Simulation summary

PbSnZn2Se4 (R3m) by mBEEF (remark: doubtful: it includes the strain energy of another functional's geometry) -> formation energy -0.33 eV/atom